Task: estimate the GGA-PBEsol result for NiAgAu2In2 [P3m1].
Answer: ΔHf -0.08 eV per atom

Q: What does HSE give for Bi2K2Na2Zn [No. 166]?
A: The ΔHf is -0.37 eV per atom.

Task: estimate the GGA-PBEsol result for Al2GaNi4Y [No. 166].
Answer: ΔHf -0.53 eV per atom

Q: What does MACE-MPA-0 (machine-learned potential) give for Au8GaZn2 [No. 12]?
A: The ΔHf is -0.13 eV per atom.

Task: estimate the HSE result for Nb2Ru5 [No. 166].
Answer: ΔHf 0.17 eV per atom

Task: estimate the MS0 result for BaCo2Ge2 [No. 139] (remark: doubtful: it includes the strain energy of another functional's geometry).
Answer: ΔHf -0.38 eV per atom

Task: estimate the vdW-DF3-opt2 result for SnTi2W [No. 63] (remark: doubtful: it includes the strain energy of another functional's geometry).
Answer: ΔHf -0.27 eV per atom

Task: estimate the GGA-PBEsol result for AgZn5 [No. 189].
Answer: ΔHf -0.04 eV per atom

Q: What does PET-MAD-S 1.6 (machine-learned potential) give for AlGa5N2Sb4 [No. 156]?
A: The ΔHf is 0.10 eV per atom.

Task: estimate the HSE result for BeZn4S3Se2 [R3m].
Answer: ΔHf -0.91 eV per atom

Q: What does r2SCAN+D3(BJ) give for Zr4V5 [I4/mmm] (remark: doubtful: it includes the strain energy of another functional's geometry)?
A: The ΔHf is 0.17 eV per atom.

Task: estimate the r2SCAN+rVV10 result for NiPt4Al5 [P3m1] (remark: doubtful: it includes the strain energy of another functional's geometry).
Answer: ΔHf -0.49 eV per atom

Task: estimate the DFT-LDA result for Al2Cd2Y [No. 139].
Answer: ΔHf -0.24 eV per atom

Q: What does optB88-vdW give for Ge2NSc2Y2 [No. 139] (remark: doubtful: it includes the strain energy of another functional's geometry)?
A: The ΔHf is -1.38 eV per atom.

Task: estimate the rVV10 result for C10H8Br2F2Sb2Pd [No. 2].
Answer: ΔHf -0.08 eV per atom

Q: What does PET-OMat-S (machine-learned potential) give for C3N3Ta4V2 [No. 156]?
A: The ΔHf is -0.73 eV per atom.